DFT results

Crystal & Symmetry & Theory & Remark & Energy relative to the composition-weighted average of Y2Zn17 and Lu2Zn17 in their R-3m forms [meV per atom] \\
\hline
rhombohedral YLuZn17 & R3m, no. 160 & LAK & doubtful: it includes the strain energy of another functional's geometry & 0.285 \\